Zn6WTeN8 in Pm, +2.4% axial strain along [001] at fixed cross-section by GGA-PBE -> calculated electronic band gap 1.11 eV
zinc-blende cadmium telluride in F-43m, uniaxially strained by +1% along [111] by GW (G0W0@PBE) -> calculated electronic band gap 1.40 eV; vs experiment: unstrained CdTe (sphalerite, F-43m): band gap = 1.5 eV (at Γ)